Relaxed structures from a DFT study of Be on Si's site at the Si core of the basal 90° Shockley partial in SiC (P63mc)

They can include metastable forms and reference structures, such as a clean host or a free molecule. Learned potentials proposed many of the starting structures, and made any amorphous part.

The defect in the dipole's cell (BeC448Si447, charge -1, net moment 1 μB), relaxed in r2SCAN:
896
Lattice="19.5527 -20.1928 -1.5565 17.7566 20.1928 1.5522 0 0 12.3107" pbc="T T T"
Si 8.974 -2.386 -0.184
C 8.89 -5.504 -0.063
Si 30.374 -2.134 -0.063
C 17.577 -17.965 -0.015
Si 19.367 -17.342 -0.01
C 19.453 -15.449 -0.011
Si 15.937 -14.796 -0.012
Si 21.242 -14.822 -0.011
C 15.969 -12.905 -0.011
C 21.282 -12.92 -0.013
Si 14.205 -12.276 -0.012
Si 19.511 -12.287 -0.012
Si 24.853 -12.304 -0.02
C 14.204 -10.402 -0.012
C 19.52 -10.395 -0.011
C 24.865 -10.396 -0.014
Si 12.429 -9.792 -0.014
Si 17.742 -9.765 -0.01
Si 23.085 -9.751 -0.012
Si 28.432 -9.751 -0.017
C 12.411 -7.917 -0.018
C 17.719 -7.873 -0.009
C 23.076 -7.843 -0.008
C 28.443 -7.828 -0.01
Si 8.883 -7.354 -0.035
Si 14.171 -7.283 -0.011
Si 19.49 -7.24 -0.008
Si 24.862 -7.186 -0.011
Si 30.234 -7.196 -0.016
C 14.129 -5.406 -0.008
C 19.434 -5.35 -0.005
C 24.829 -5.284 -0.006
C 30.265 -5.292 -0.018
Si 10.644 -4.887 -0.018
Si 5.409 -4.812 -0.021
Si 15.874 -4.749 -0.005
Si 21.203 -4.705 -0.007
Si 32.078 -4.684 -0.01
Si 26.623 -4.566 0.012
C 10.653 -3.056 -0.008
C 5.492 -2.925 -0.018
C 15.773 -2.857 0.003
C 21.084 -2.81 -0.007
C 32.189 -2.781 -0.003
Si 13.989 -2.254 0.005
Si 3.79 -2.237 0.011
Si 19.269 -2.2 -0.002
Si 24.696 -2.142 0.016
C 13.784 -0.366 0.029
C 19.057 -0.313 0.002
C 36.011 -0.303 -0.005
C 26.529 -2.68 0.1
C 4.055 -0.345 0.071
Si 5.931 0.245 0.122
Si 11.991 0.23 0.072
Si 27.233 0.535 0.242
Si 9.405 0.206 1.202
C 8.072 -3.028 1.363
C 8.967 2.096 1.413
C 20.23 -17.98 1.533
Si 22.038 -17.361 1.536
C 22.119 -15.465 1.529
C 16.804 -15.433 1.526
Si 18.582 -14.809 1.527
Si 23.919 -14.848 1.522
C 13.325 -12.883 1.528
C 18.622 -12.912 1.527
C 23.953 -12.937 1.521
Si 16.855 -12.282 1.527
Si 22.178 -12.293 1.526
C 11.548 -10.412 1.526
C 16.859 -10.398 1.527
C 22.19 -10.393 1.527
C 27.539 -10.406 1.522
Si 9.772 -9.809 1.524
Si 15.084 -9.777 1.527
Si 20.409 -9.76 1.529
Si 25.761 -9.747 1.525
C 9.764 -7.943 1.511
C 15.062 -7.894 1.526
C 20.39 -7.861 1.531
C 25.762 -7.828 1.529
Si 11.529 -7.326 1.526
Si 16.824 -7.256 1.53
Si 22.169 -7.222 1.53
Si 27.549 -7.173 1.53
C 6.257 -5.456 1.516
C 11.508 -5.464 1.53
C 16.771 -5.371 1.533
C 22.117 -5.329 1.533
C 27.555 -5.262 1.54
Si 8.029 -4.877 1.457
Si 13.242 -4.787 1.53
Si 18.527 -4.726 1.534
Si 23.897 -4.671 1.529
Si 29.379 -4.65 1.524
C 2.891 -2.87 1.542
C 13.167 -2.896 1.543
C 18.411 -2.832 1.537
C 23.766 -2.776 1.539
C 29.442 -2.749 1.522
Si 6.373 -2.357 1.526
Si 11.396 -2.31 1.527
Si 16.611 -2.217 1.544
Si 21.943 -2.181 1.537
Si 33.122 -2.178 1.526
Si 27.615 -2.119 1.546
C 21.694 -0.292 1.537
C 33.358 -0.281 1.502
Si 19.894 0.327 1.544
Si 35.157 0.335 1.524
Si 29.91 0.401 1.506
Si 25.025 0.532 1.454
C 19.725 2.221 1.545
Si 5.181 2.799 1.544
Si 10.752 2.759 1.516
Si 16.154 2.822 1.547
Si 21.469 2.867 1.544
Si 31.855 2.892 1.54
C 5.248 4.699 1.536
C 10.687 4.661 1.531
C 16.067 4.713 1.544
C 21.395 4.751 1.547
C 31.918 4.779 1.541
Si 7.056 5.312 1.509
Si 12.468 5.318 1.54
Si 17.837 5.356 1.544
Si 28.426 5.455 1.546
C 7.077 7.232 1.527
C 12.443 7.227 1.541
C 17.798 7.251 1.544
C 23.118 7.283 1.548
C 28.425 7.32 1.542
Si 10.653 7.859 1.538
Si 16.012 7.871 1.544
Si 21.341 7.888 1.545
Si 26.65 7.914 1.547
C 10.658 9.774 1.542
C 16.007 9.765 1.544
C 21.329 9.765 1.543
C 26.643 9.776 1.538
Si 14.228 10.405 1.544
Si 19.557 10.397 1.544
Si 24.867 10.383 1.54
C 14.252 12.309 1.547
C 19.572 12.287 1.544
C 24.866 12.25 1.535
Si 16.038 12.931 1.546
Si 21.347 12.899 1.542
C 16.098 14.825 1.549
C 21.39 14.781 1.543
Si 17.891 15.45 1.549
C 11.155 -0.421 1.593
C 1.345 -0.316 1.551
C 16.392 -0.331 1.56
Si 3.151 0.303 1.568
Si 14.571 0.285 1.584
C 3.352 2.195 1.551
C 14.382 2.178 1.551
C 30.075 2.292 1.553
C 24.925 2.372 1.554
Si 26.677 2.984 1.602
C 26.664 4.84 1.57
Si 23.146 5.404 1.552
C 18.009 17.347 1.556
Si 16.257 17.993 1.553
C 28.076 -0.234 1.701
C 6.745 -0.522 1.759
C 8.278 -0.526 2.472
Si 8.808 -2.357 2.906
Si 8.882 -7.34 3.046
C 8.878 -5.48 3.02
Si 10.618 -4.832 3.05
Si 24.684 -2.139 3.047
C 30.79 -0.25 3.002
C 24.402 -0.244 3.023
Si 32.548 0.358 3.044
Si 7.941 2.722 2.972
C 7.954 4.643 3.026
C 17.571 -17.965 3.064
Si 19.363 -17.342 3.068
C 19.45 -15.448 3.066
Si 15.947 -14.784 3.067
Si 21.239 -14.821 3.066
C 15.975 -12.898 3.067
C 21.281 -12.92 3.065
Si 14.207 -12.279 3.068
Si 19.51 -12.287 3.066
Si 24.855 -12.307 3.058
C 14.206 -10.405 3.067
C 19.519 -10.396 3.067
C 24.867 -10.397 3.064
Si 12.431 -9.796 3.064
Si 17.741 -9.767 3.067
Si 23.085 -9.752 3.066
Si 28.432 -9.753 3.064
C 12.417 -7.927 3.06
C 17.718 -7.874 3.069
C 23.075 -7.844 3.069
C 28.441 -7.828 3.072
Si 14.173 -7.284 3.064
Si 19.489 -7.241 3.07
Si 24.861 -7.193 3.068
Si 30.233 -7.2 3.073
C 14.132 -5.407 3.065
C 19.433 -5.352 3.073
C 24.83 -5.287 3.07
C 30.262 -5.286 3.082
Si 5.409 -4.818 3.065
Si 15.874 -4.747 3.072
Si 21.201 -4.708 3.072
Si 32.084 -4.695 3.072
Si 26.625 -4.616 3.069
C 5.498 -2.94 3.073
C 10.575 -2.937 3.057
C 15.769 -2.853 3.08
C 21.075 -2.815 3.075
C 32.178 -2.799 3.076
C 26.571 -2.686 3.082
Si 3.786 -2.247 3.08
Si 13.98 -2.248 3.087
Si 19.264 -2.201 3.078
Si 30.394 -2.122 3.057
C 13.699 -0.366 3.141
C 3.973 -0.349 3.11
C 19.045 -0.315 3.076
C 36.001 -0.302 3.075
Si 5.766 0.242 3.146
Si 0.501 0.321 3.093
Si 17.247 0.311 3.088
Si 22.541 0.359 3.061
C 6.068 2.132 3.067
C 11.662 2.12 3.087
C 17.07 2.205 3.084
C 22.356 2.248 3.084
C 32.703 2.254 3.074
Si 13.453 2.784 3.091
Si 18.825 2.843 3.082
Si 24.075 2.926 3.112
Si 34.48 2.868 3.075
Si 29.277 2.996 3.093
C 13.376 4.682 3.081
C 18.74 4.731 3.082
C 24.032 4.797 3.099
C 29.298 4.85 3.082
Si 9.758 5.283 3.065
Si 15.156 5.336 3.083
Si 20.499 5.374 3.084
Si 25.784 5.441 3.106
Si 31.069 5.434 3.081
C 9.757 7.21 3.075
C 15.122 7.239 3.083
C 20.462 7.263 3.083
C 25.77 7.309 3.09
Si 7.977 7.869 3.069
Si 13.332 7.863 3.082
Si 18.682 7.879 3.083
Si 23.994 7.903 3.086
Si 29.309 7.917 3.082
C 13.332 9.767 3.083
C 18.672 9.765 3.082
C 23.983 9.77 3.08
Si 11.552 10.424 3.081
Si 16.897 10.401 3.083
Si 22.211 10.39 3.081
C 11.57 12.342 3.086
C 16.92 12.298 3.084
C 22.217 12.27 3.08
Si 18.699 12.919 3.084
Si 23.99 12.868 3.074
Si 13.365 12.954 3.084
C 18.755 14.808 3.087
C 13.415 14.851 3.087
Si 20.539 15.428 3.085
Si 15.221 15.468 3.088
C 15.338 17.366 3.093
Si 18.912 17.979 3.095
Si 11.821 0.221 3.188
C 27.527 2.376 3.15
Si 27.862 0.562 3.445
Si 8.339 0.215 4.294
C 8.058 -3.007 4.497
Si 29.962 0.531 4.476
C 8.795 2.083 4.503
C 20.229 -17.978 4.606
Si 22.035 -17.358 4.61
C 22.118 -15.463 4.603
C 16.802 -15.435 4.605
Si 18.582 -14.81 4.607
Si 23.918 -14.846 4.597
C 13.321 -12.891 4.606
C 18.622 -12.913 4.606
C 23.953 -12.936 4.597
Si 16.856 -12.282 4.607
Si 22.178 -12.292 4.603
C 11.549 -10.411 4.603
C 16.859 -10.398 4.607
C 22.19 -10.393 4.605
C 27.538 -10.407 4.6
Si 9.773 -9.81 4.598
Si 15.084 -9.775 4.605
Si 20.409 -9.759 4.606
Si 25.76 -9.748 4.604
C 9.765 -7.946 4.584
C 15.061 -7.891 4.605
C 20.392 -7.859 4.608
C 25.76 -7.827 4.609
Si 11.528 -7.323 4.59
Si 16.824 -7.256 4.608
Si 22.171 -7.22 4.609
Si 27.545 -7.172 4.613
C 6.258 -5.462 4.597
C 11.507 -5.459 4.583
C 16.77 -5.371 4.611
C 22.124 -5.324 4.611
C 27.533 -5.243 4.625
Si 8.021 -4.868 4.556
Si 13.248 -4.798 4.605
Si 18.526 -4.726 4.612
Si 23.906 -4.668 4.611
Si 29.337 -4.605 4.609
C 2.894 -2.865 4.621
C 13.181 -2.918 4.615
C 18.408 -2.833 4.616
C 23.805 -2.766 4.605
C 29.336 -2.632 4.604
Si 11.415 -2.364 4.627
Si 6.377 -2.298 4.609
Si 16.611 -2.218 4.619
Si 21.951 -2.178 4.608
Si 33.119 -2.178 4.607
C 1.36 -0.316 4.64
C 16.404 -0.331 4.626
C 21.688 -0.294 4.589
C 33.349 -0.282 4.601
Si 14.595 0.287 4.642
Si 19.889 0.327 4.607
Si 35.151 0.335 4.614
Si 25.115 0.384 4.619
C 3.367 2.189 4.634
C 14.397 2.18 4.625
C 19.719 2.22 4.619
C 24.957 2.284 4.638
C 30.136 2.384 4.62
Si 10.683 2.687 4.6
Si 5.201 2.784 4.628
Si 16.161 2.825 4.623
Si 21.462 2.865 4.622
Si 31.887 2.932 4.617
C 10.654 4.62 4.611
C 5.255 4.689 4.615
C 16.071 4.714 4.621
C 21.392 4.751 4.622
C 26.662 4.832 4.648
C 31.938 4.806 4.618
Si 7.063 5.298 4.588
Si 12.451 5.298 4.617
Si 17.839 5.357 4.622
Si 23.14 5.415 4.628
Si 28.425 5.444 4.632
C 7.08 7.224 4.604
C 12.435 7.216 4.618
C 17.799 7.252 4.621
C 23.114 7.29 4.623
C 28.425 7.314 4.623
Si 10.651 7.859 4.615
Si 16.013 7.872 4.621
Si 21.339 7.89 4.622
Si 26.651 7.912 4.626
C 10.657 9.774 4.619
C 16.007 9.765 4.621
C 21.327 9.767 4.62
C 26.643 9.773 4.616
Si 14.228 10.407 4.621
Si 19.556 10.397 4.621
Si 24.868 10.384 4.617
C 14.253 12.311 4.623
C 19.572 12.287 4.622
C 24.867 12.255 4.612
Si 16.039 12.932 4.623
Si 21.346 12.898 4.62
C 16.098 14.825 4.626
C 21.39 14.779 4.621
Si 17.892 15.452 4.627
C 18.008 17.35 4.634
Si 16.255 17.994 4.63
Si 27.376 -2.074 4.674
C 6.594 -0.402 4.688
Si 3.179 0.299 4.667
Si 26.669 2.969 4.68
C 11.025 -0.534 4.837
C 26.887 -0.232 4.799
C 9.483 -0.554 5.514
Si 8.974 -2.386 5.971
C 17.578 -17.965 6.14
Si 19.367 -17.342 6.146
C 19.454 -15.449 6.145
Si 15.937 -14.797 6.144
Si 21.242 -14.822 6.144
C 15.969 -12.906 6.144
C 21.283 -12.92 6.143
Si 14.205 -12.277 6.144
Si 19.512 -12.287 6.144
Si 24.853 -12.305 6.136
C 14.203 -10.403 6.143
C 19.52 -10.395 6.145
C 24.865 -10.396 6.142
Si 12.429 -9.791 6.142
Si 17.742 -9.765 6.145
Si 23.084 -9.752 6.144
Si 28.432 -9.754 6.14
C 12.411 -7.917 6.137
C 17.719 -7.873 6.146
C 23.075 -7.843 6.148
C 28.442 -7.83 6.147
Si 8.883 -7.354 6.12
Si 14.171 -7.283 6.144
Si 19.49 -7.24 6.148
Si 30.234 -7.202 6.139
C 8.89 -5.504 6.093
C 14.129 -5.406 6.148
C 19.434 -5.35 6.15
C 30.262 -5.289 6.133
Si 10.644 -4.887 6.137
Si 5.409 -4.812 6.134
Si 32.079 -4.69 6.144
C 10.653 -3.056 6.147
C 5.492 -2.925 6.137
C 21.08 -2.81 6.148
C 32.164 -2.784 6.138
Si 30.365 -2.117 6.137
C 24.229 -0.262 6.114
C 36.008 -0.303 6.146
C 30.637 -0.22 6.08
Si 22.489 0.348 6.139
Si 32.489 0.366 6.125
C 11.688 2.122 6.143
Si 7.952 2.725 6.091
C 7.957 4.646 6.126
Si 9.758 5.286 6.145
Si 7.977 7.868 6.147
Si 24.86 -7.192 6.15
C 24.828 -5.284 6.156
Si 15.874 -4.748 6.151
Si 21.202 -4.706 6.151
Si 26.623 -4.611 6.193
C 15.773 -2.857 6.159
C 26.565 -2.682 6.243
Si 13.989 -2.254 6.16
Si 3.791 -2.237 6.166
Si 19.266 -2.199 6.153
Si 24.647 -2.125 6.178
C 13.785 -0.366 6.185
C 4.055 -0.345 6.226
C 19.052 -0.312 6.157
Si 11.991 0.23 6.228
Si 0.496 0.323 6.166
Si 17.241 0.311 6.169
C 6.098 2.141 6.184
C 17.067 2.204 6.164
C 22.344 2.247 6.155
C 27.512 2.35 6.227
C 32.696 2.255 6.154
Si 13.465 2.796 6.155
Si 18.824 2.841 6.162
Si 24.064 2.933 6.16
Si 29.266 2.94 6.178
Si 34.477 2.865 6.157
C 13.381 4.688 6.157
C 18.74 4.729 6.161
C 24.026 4.804 6.159
C 29.292 4.817 6.168
Si 15.159 5.339 6.158
Si 20.5 5.373 6.162
Si 25.782 5.44 6.181
Si 31.061 5.422 6.16
C 9.758 7.212 6.152
C 15.123 7.24 6.159
C 20.462 7.262 6.161
C 25.768 7.309 6.166
Si 13.333 7.862 6.156
Si 18.682 7.879 6.161
Si 23.993 7.903 6.163
Si 29.31 7.918 6.16
C 13.333 9.765 6.158
C 18.672 9.765 6.16
C 23.983 9.77 6.157
Si 11.554 10.418 6.158
Si 16.897 10.4 6.161
Si 22.211 10.39 6.159
C 11.575 12.333 6.162
C 16.92 12.298 6.162
C 22.217 12.27 6.158
Si 18.699 12.919 6.161
Si 23.991 12.865 6.153
Si 13.368 12.951 6.163
C 13.419 14.848 6.166
C 18.756 14.809 6.164
Si 20.54 15.431 6.163
Si 15.223 15.467 6.165
C 15.334 17.365 6.167
Si 18.915 17.98 6.174
Si 5.931 0.245 6.278
Si 27.17 0.527 6.537
Si 9.406 0.206 7.358
C 8.072 -3.028 7.519
Si 8.029 -4.877 7.613
Si 25.074 0.532 7.572
C 8.967 2.096 7.569
C 20.23 -17.98 7.688
Si 22.038 -17.361 7.691
C 22.119 -15.465 7.684
C 16.805 -15.433 7.682
Si 18.583 -14.808 7.682
Si 23.919 -14.848 7.677
C 13.325 -12.884 7.683
C 18.622 -12.912 7.682
C 23.953 -12.937 7.677
Si 16.856 -12.282 7.682
Si 22.178 -12.292 7.681
C 11.548 -10.411 7.681
C 16.859 -10.398 7.682
C 22.19 -10.393 7.683
C 27.539 -10.406 7.679
Si 9.772 -9.809 7.679
Si 15.084 -9.777 7.682
Si 20.409 -9.76 7.684
Si 25.761 -9.747 7.682
C 9.764 -7.943 7.667
C 15.062 -7.893 7.682
C 20.39 -7.861 7.686
C 25.762 -7.829 7.687
Si 11.529 -7.326 7.681
Si 16.824 -7.256 7.685
Si 22.169 -7.222 7.688
Si 27.55 -7.174 7.694
C 6.257 -5.456 7.671
C 11.508 -5.464 7.685
C 16.771 -5.371 7.689
C 22.116 -5.329 7.689
C 27.557 -5.264 7.706
Si 13.242 -4.787 7.686
Si 18.527 -4.726 7.69
Si 23.896 -4.669 7.698
Si 29.383 -4.654 7.694
C 2.891 -2.87 7.696
C 13.167 -2.896 7.699
C 18.412 -2.832 7.694
C 23.763 -2.777 7.695
C 29.457 -2.762 7.695
Si 6.373 -2.357 7.682
Si 11.396 -2.31 7.682
Si 16.612 -2.217 7.7
Si 21.942 -2.178 7.692
Si 33.124 -2.179 7.68
C 11.155 -0.421 7.749
C 1.344 -0.316 7.705
C 16.393 -0.331 7.718
C 21.686 -0.292 7.691
C 33.359 -0.282 7.654
Si 3.15 0.303 7.722
Si 14.572 0.285 7.741
Si 19.894 0.327 7.7
Si 35.157 0.335 7.678
Si 29.919 0.38 7.688
C 3.352 2.195 7.706
C 14.382 2.178 7.707
C 19.722 2.221 7.699
C 30.082 2.283 7.712
C 24.908 2.389 7.709
Si 5.181 2.799 7.699
Si 10.752 2.759 7.671
Si 16.154 2.822 7.703
Si 21.467 2.865 7.698
Si 31.854 2.888 7.699
C 5.248 4.699 7.691
C 10.687 4.661 7.687
C 16.067 4.712 7.699
C 21.394 4.751 7.701
C 26.663 4.845 7.727
C 31.92 4.778 7.698
Si 7.056 5.312 7.664
Si 12.469 5.318 7.696
Si 17.838 5.355 7.7
Si 23.145 5.406 7.706
Si 28.425 5.453 7.703
C 7.077 7.232 7.682
C 12.443 7.227 7.697
C 17.798 7.251 7.699
C 23.117 7.285 7.701
C 28.425 7.32 7.697
Si 10.653 7.858 7.693
Si 16.012 7.871 7.699
Si 21.341 7.888 7.7
Si 26.651 7.914 7.703
C 10.657 9.773 7.697
C 16.007 9.765 7.699
C 21.328 9.766 7.698
C 26.643 9.776 7.693
Si 14.228 10.404 7.699
Si 19.557 10.397 7.699
Si 24.867 10.382 7.695
C 14.253 12.308 7.7
C 19.572 12.287 7.7
C 24.866 12.25 7.69
Si 16.039 12.931 7.701
Si 21.347 12.899 7.697
C 16.099 14.824 7.702
C 21.39 14.781 7.698
Si 17.892 15.45 7.703
C 18.009 17.347 7.708
Si 16.258 17.993 7.704
Si 27.642 -2.109 7.815
Si 26.664 2.985 7.759
C 6.745 -0.522 7.914
C 28.155 -0.247 7.895
C 8.278 -0.527 8.627
Si 8.808 -2.357 9.061
Si 7.941 2.722 9.128
C 17.573 -17.965 9.22
Si 19.364 -17.342 9.224
C 19.451 -15.448 9.222
Si 15.947 -14.784 9.221
Si 21.24 -14.821 9.221
C 15.975 -12.898 9.222
C 21.281 -12.92 9.22
Si 14.207 -12.279 9.222
Si 19.51 -12.287 9.222
Si 24.855 -12.306 9.214
C 14.206 -10.405 9.222
C 19.519 -10.395 9.223
C 24.867 -10.397 9.22
Si 12.431 -9.796 9.22
Si 17.742 -9.766 9.223
Si 23.085 -9.752 9.222
Si 28.432 -9.751 9.221
C 12.417 -7.927 9.215
C 17.718 -7.874 9.224
C 23.076 -7.844 9.225
C 28.443 -7.829 9.23
Si 8.882 -7.341 9.201
Si 14.173 -7.284 9.219
Si 19.49 -7.24 9.225
Si 24.862 -7.187 9.228
Si 30.235 -7.198 9.229
C 8.878 -5.48 9.176
C 14.132 -5.407 9.221
C 19.433 -5.351 9.228
C 24.829 -5.288 9.23
C 30.27 -5.299 9.234
Si 5.409 -4.818 9.22
Si 10.618 -4.832 9.205
Si 15.874 -4.747 9.228
Si 21.201 -4.706 9.229
Si 32.087 -4.694 9.226
Si 26.623 -4.569 9.244
C 5.497 -2.94 9.228
C 10.575 -2.937 9.212
C 15.769 -2.853 9.236
C 21.079 -2.813 9.233
C 32.215 -2.803 9.217
C 26.538 -2.686 9.22
Si 3.785 -2.247 9.236
Si 13.98 -2.248 9.242
Si 19.268 -2.201 9.235
Si 24.72 -2.131 9.204
C 19.051 -0.314 9.236
C 30.817 -0.258 9.173
C 36 -0.302 9.229
C 24.394 -0.234 9.159
Si 0.501 0.321 9.248
Si 17.251 0.311 9.246
Si 22.56 0.357 9.206
Si 32.556 0.355 9.208
C 6.068 2.132 9.223
C 11.662 2.121 9.243
C 17.071 2.204 9.24
C 22.35 2.248 9.238
C 32.709 2.253 9.23
Si 13.453 2.784 9.246
Si 18.826 2.843 9.237
Si 34.482 2.868 9.231
Si 29.27 2.986 9.245
C 7.953 4.643 9.182
C 13.377 4.682 9.237
C 18.741 4.73 9.238
C 29.298 4.845 9.237
Si 9.758 5.283 9.221
Si 15.157 5.336 9.239
Si 20.5 5.374 9.239
Si 31.067 5.432 9.236
C 9.757 7.21 9.231
C 15.122 7.239 9.238
C 20.463 7.263 9.239
C 25.769 7.312 9.245
Si 7.977 7.869 9.225
Si 13.332 7.863 9.238
Si 18.683 7.879 9.238
Si 23.993 7.903 9.241
Si 29.31 7.917 9.236
C 13.333 9.767 9.238
C 18.672 9.765 9.238
C 23.983 9.77 9.235
Si 11.552 10.423 9.236
Si 16.897 10.4 9.238
Si 22.21 10.391 9.237
C 11.571 12.34 9.238
C 16.919 12.298 9.239
C 22.217 12.271 9.236
Si 18.699 12.919 9.239
Si 23.99 12.868 9.229
Si 13.365 12.953 9.238
C 13.417 14.849 9.237
C 18.755 14.808 9.241
Si 20.539 15.428 9.24
Si 15.222 15.468 9.24
C 15.34 17.366 9.237
Si 18.912 17.979 9.249
Si 30.422 -2.144 9.253
C 13.699 -0.366 9.297
C 3.972 -0.349 9.265
Si 5.765 0.242 9.301
Si 11.821 0.221 9.344
C 27.526 2.364 9.297
Si 24.064 2.936 9.254
C 24.027 4.808 9.253
Si 25.781 5.445 9.259
Si 27.845 0.52 9.614
Si 8.339 0.215 10.449
Si 29.958 0.517 10.631
C 9.765 -7.946 10.74
Si 11.528 -7.323 10.745
C 11.507 -5.459 10.738
Si 8.021 -4.868 10.712
C 8.058 -3.007 10.652
C 29.46 -2.678 10.747
C 21.711 -0.292 10.749
Si 25.119 0.403 10.745
C 8.795 2.082 10.658
Si 7.063 5.298 10.744
C 20.229 -17.978 10.762
Si 22.035 -17.358 10.766
C 22.118 -15.463 10.759
C 16.803 -15.435 10.761
Si 18.582 -14.81 10.762
Si 23.918 -14.846 10.752
C 13.322 -12.89 10.762
C 18.622 -12.913 10.761
C 23.953 -12.937 10.753
Si 16.856 -12.282 10.762
Si 22.178 -12.292 10.758
C 11.549 -10.411 10.759
C 16.859 -10.398 10.762
C 22.19 -10.393 10.761
C 27.539 -10.408 10.755
Si 9.773 -9.809 10.754
Si 15.084 -9.775 10.76
Si 20.41 -9.759 10.761
Si 25.762 -9.744 10.759
C 15.061 -7.891 10.76
C 20.392 -7.859 10.764
C 25.763 -7.826 10.764
Si 16.824 -7.256 10.763
Si 22.172 -7.218 10.764
Si 27.548 -7.152 10.767
C 6.258 -5.462 10.753
C 16.77 -5.371 10.766
C 22.122 -5.323 10.766
C 27.543 -5.234 10.778
Si 13.248 -4.798 10.76
Si 18.526 -4.726 10.768
Si 23.908 -4.663 10.765
Si 29.352 -4.561 10.76
C 2.893 -2.865 10.777
C 13.181 -2.918 10.77
C 18.41 -2.833 10.772
C 23.81 -2.76 10.762
Si 11.415 -2.364 10.782
Si 6.377 -2.298 10.764
Si 16.613 -2.218 10.775
Si 21.968 -2.179 10.765
Si 33.129 -2.182 10.763
Be 27.223 -2.047 10.826
C 6.594 -0.402 10.843
C 1.359 -0.316 10.796
C 16.405 -0.331 10.782
C 33.36 -0.284 10.762
Si 3.178 0.299 10.822
Si 14.596 0.287 10.798
Si 19.902 0.327 10.766
Si 35.155 0.335 10.772
C 3.367 2.189 10.79
C 14.398 2.18 10.78
C 19.721 2.22 10.777
C 24.942 2.305 10.783
C 30.136 2.38 10.774
Si 10.683 2.687 10.755
Si 5.2 2.784 10.783
Si 16.162 2.825 10.778
Si 21.464 2.865 10.774
Si 31.886 2.929 10.77
Si 26.664 2.969 10.812
C 10.654 4.621 10.766
C 5.255 4.689 10.771
C 16.072 4.714 10.777
C 21.393 4.752 10.779
C 26.661 4.834 10.8
C 31.938 4.805 10.773
Si 12.451 5.298 10.772
Si 17.84 5.357 10.777
Si 23.141 5.416 10.783
Si 28.424 5.445 10.782
C 7.08 7.224 10.76
C 12.435 7.216 10.774
C 17.799 7.252 10.777
C 23.114 7.291 10.781
C 28.425 7.315 10.777
Si 10.651 7.86 10.77
Si 16.013 7.872 10.776
Si 21.339 7.89 10.778
Si 26.651 7.913 10.781
C 10.658 9.774 10.774
C 16.007 9.766 10.777
C 21.327 9.767 10.776
C 26.643 9.774 10.771
Si 14.228 10.407 10.776
Si 19.556 10.397 10.777
Si 24.868 10.384 10.773
C 14.252 12.312 10.778
C 19.571 12.287 10.778
C 24.867 12.255 10.767
Si 16.038 12.932 10.778
Si 21.346 12.898 10.776
C 16.097 14.826 10.78
C 21.389 14.779 10.777
Si 17.891 15.452 10.781
C 18.008 17.35 10.787
Si 16.254 17.993 10.783
C 26.826 -0.217 10.929
C 11.025 -0.534 10.993
C 9.482 -0.554 11.669
C 30.638 -0.222 12.237
Si 7.952 2.725 12.246
C 24.273 -0.256 12.279
Si 0.497 0.322 12.323
Si 17.243 0.31 12.324
Si 22.503 0.357 12.301
Si 32.489 0.364 12.28
C 6.098 2.141 12.339
C 11.688 2.122 12.298
C 17.068 2.204 12.32
C 22.348 2.25 12.315
C 32.695 2.255 12.309
Si 13.465 2.796 12.31
Si 18.826 2.841 12.317
Si 24.068 2.936 12.303
Si 34.477 2.865 12.312
Si 29.272 2.951 12.321
C 7.957 4.646 12.281
C 13.381 4.689 12.312
C 18.74 4.729 12.317
C 24.028 4.803 12.32
C 29.292 4.822 12.32
Si 9.758 5.286 12.3
Si 15.159 5.34 12.313
Si 20.5 5.373 12.317
Si 25.784 5.44 12.333
Si 31.063 5.424 12.312
C 9.758 7.212 12.308
C 15.123 7.24 12.314
C 20.463 7.262 12.317
C 25.769 7.308 12.322
Si 7.977 7.869 12.302
Si 13.333 7.862 12.312
Si 18.682 7.879 12.316
Si 23.994 7.902 12.319
Si 29.31 7.918 12.314
C 13.334 9.765 12.314
C 18.672 9.765 12.316
C 23.983 9.77 12.313
Si 11.554 10.42 12.314
Si 16.897 10.401 12.316
Si 22.211 10.39 12.314
C 11.576 12.332 12.318
C 16.919 12.298 12.317
C 22.217 12.27 12.313
Si 18.698 12.92 12.317
Si 23.991 12.866 12.308
Si 13.366 12.953 12.319
C 13.42 14.849 12.322
C 18.755 14.81 12.319
Si 20.539 15.431 12.319
Si 15.223 15.467 12.321
C 15.344 17.365 12.324
Si 18.913 17.98 12.33
C 27.514 2.36 12.372
